DFT (r2SCAN) predicts that Al2CO in Pna2_1 (T = 600 K) has an a-axis phonon thermal conductivity κ_ph of 12 W/m·K, a lattice contribution to the b-axis thermal conductivity of 15 W/m·K and a c-axis lattice thermal conductivity of 16 W/m·K.
DFT (r2SCAN) gives Ba2BiNbO6 in C2/m (remark: without LO-TO splitting) a highest-frequency Γ mode without LO–TO splitting of 751 cm^-1.
DFT (r2SCAN) gives MgPdSn in F-43m a ħω_ph at 50% of cumulative ρ(77 K) of 11 meV.
HSE06 with spin–orbit coupling predicts that electron carriers in tetragonal NaAlH4 has a peak thermoelectric power factor per relaxation time at room temperature for a thermopower magnitude of 100 μV/K or more of 22 ×10¹⁰ W/(m K² s).
r2SCAN+U predicts that Ba4NdMn3O12 in R-3m has a root-mean-square displacement of Ba along one axis at 0 K of 0.040 Å, a root-mean-square displacement of Nd along one axis at 0 K of 0.032 Å, a root-mean-square displacement of Mn along one axis at 0 K of 0.037 Å and a root-mean-square displacement of O along one axis at 0 K of 0.064 Å.
DFT (r2SCAN) predicts that the O 1s photoelectron line of orthorhombic perovskite BiInO3 in Pna2_1 (reference: IrO2, in space group 136) has an E_B measured from E_VBM of 528.06 eV, a shift in binding energy of -1.94 eV, a core-level shift excluding final-state screening of -2.84 eV and a BE shift due to core-hole screening of 0.90 eV.
hybrid DFT (HSE06) gives AgRuSbO6 in C2/c an ε_∞ of 7.11, an index of refraction of 2.67, a Δn of 0.526, a sub-bandgap reflectance of 0.207 and an electronic part of the polarisability (α_el) of 18.0 Å³ per formula unit.
r2SCAN with spin–orbit coupling gives PdBr2 in C2/c (remark: The undoped crystal's own electrons and holes change the coefficient by 10 μV/K or more up to 10¹⁸ per cm³ at 600 K and up to 10¹⁹ at 900 K, and the second set's often at heavier doping and lower temperature too. Those values, of which some even have their sign reversed, hang on the gap, and on giving electrons and holes the same relaxation time. r2SCAN usually makes a gap too narrow. HSE06 gives these bands a gap of 1.84 eV) an intrinsic electron or hole concentration at 600 K of 1.3e+17 per cm³ and an intrinsic electron or hole concentration at 900 K of 3.7e+18 per cm³.
r2SCAN+U predicts that LuCrO3 in Pnma has an average phonon frequency of the Lu atoms of 131 cm^-1, an average phonon frequency of the Cr atoms of 332 cm^-1 and an average phonon frequency of the O atoms of 457 cm^-1.
r2SCAN and r2SCAN+rVV10 predicts that Rb6HgSe4 in P63mc has a maximum Pockels coefficient r_max of 2.36 pm/V, a (n³r)_max of 18.5 pm/V and a max. EO figure of merit n³r/ε_r (ε_r parallel to the field) of 2.36 pm/V.
DFT (r2SCAN) gives KCuPO4 in Cmce a highest phonon frequency ω_max of 1203 cm^-1, a mean phonon frequency of 422 cm^-1, a T_D derived from the average phonon frequency of 810 K, a largest frequency gap in the phonon band structure of 176 cm^-1, a ZPVE of 78.6 meV/atom and a constant-volume specific heat capacity at 298 K of 0.625 kJ/(kg K).
HSE06 with spin–orbit coupling gives electron carriers in Mg2ZnN2 in I4/mmm a peak relaxation-time-normalized power factor at room temperature of 12 ×10¹⁰ W/(m K² s), a peak relaxation-time-normalized power factor at 600 K of 32 ×10¹⁰ W/(m K² s) and a peak relaxation-time-normalized power factor at 900 K of 56 ×10¹⁰ W/(m K² s).
r2SCAN and r2SCAN+rVV10 gives Sb3AsS6 in Pmc21 (remark: signs depend on the cell's orientation) an ionic Pockels coefficient r51 of -32.9 pm/V, an ionic Pockels coefficient r42 of 5.68 pm/V, an ionic Pockels coefficient r23 of 0.64 pm/V, an ionic Pockels coefficient r33 of 0.49 pm/V and an ionic Pockels coefficient r13 of 1.02 pm/V.
DFT (r2SCAN) gives Mn4P6ON12 in I-43m (remark: without LO-TO splitting) a highest-frequency Γ mode without LO–TO splitting of 1133 cm^-1.
DFT (r2SCAN) predicts that Y2GeO5 in Pnma has a calculated band gap of 4.29 eV.
r2SCAN+U and HSE06 gives FeSnF6 in P-1 a highest polar LO phonon frequency of 640 cm^-1.
r2SCAN+U predicts that Ag3Ni2F7 in I4/mmm (remark: without LO-TO splitting) has a highest-frequency Γ mode without LO–TO splitting of 510 cm^-1.
DFT (r2SCAN) gives orthorhombic BeSiN2 (T = 300 K) an a-axis phonon thermal conductivity κ_ph of 150 W/m·K, a lattice contribution to the b-axis thermal conductivity of 140 W/m·K and a c-axis lattice thermal conductivity of 150 W/m·K.
DFT (r2SCAN) predicts that CuAu-ordered CuAlS2 has a mean polar LO phonon energy of 51 meV.
r2SCAN+rVV10 gives SiTeS in P2_1/c an enthalpy of formation of -0.39 eV atom⁻¹.
DFT (r2SCAN) predicts that Ca3ZrSi2O9 in P21/c has a highest polar LO phonon frequency of 1090 cm^-1.
r2SCAN+U+rVV10 predicts that CdCl2-type CoCl2 in R-3m has an enthalpy of formation of -1.06 eV atom⁻¹. Experiment gives CoCl2 (R-3m) a formation enthalpy of -312.5 kJ/mol (hexagonal, 298 K).
r2SCAN with spin–orbit coupling predicts that hole carriers in CaB2S3O13 in P2_1/m (remark: The holes are so heavy that they may hop rather than move in bands, which the calculation assumes) has a Seebeck coefficient at 600 K and a carrier concentration of 1e+18 cm⁻³ of 815 μV/K, a Seebeck coefficient at 600 K and a carrier concentration of 1e+19 cm⁻³ of 616 μV/K, a Seebeck coefficient at 600 K and a carrier concentration of 1e+20 cm⁻³ of 418 μV/K and a Seebeck coefficient at 600 K and a carrier concentration of 1e+21 cm⁻³ of 222 μV/K.
DFT (r2SCAN) gives 2H-SiC (T = 300 K) a lattice component of thermal conductivity (κ_l) of 480 W/m·K, an isotope-pure lattice thermal conductivity (LTC) of 540 W/m·K, a lattice thermal conductivity κ_L for 100 nm grains of 100 W/m·K, a thermal diffusivity α (lattice only) of 220 mm²/s, a C_V/V of 2.15 MJ/(m³ K) and an anharmonic linewidth/frequency (heat-capacity-weighted, %) of 0.13. In experiments on SiC (6H, P63mc), the thermal conductivity is 4.9 W/(cm K) (293 K, doping 1e17 cm-3).